Simulation summary

When the third transition state in the aqueous cleavage of the Si-Sb bond of SiH2(OH)-SbH2 (a cluster model of antimony-doped silicon) by NH2O⁻ (3 further explicit waters, etchant at 1 mol/L, associative path; at this point: H transfer) is calculated with B3LYP-D4/C-PCM, the distance between the central Si and the leaving Sb is 4.318 Å and the magnitude of the imaginary frequency ν‡ is 1248 1/cm.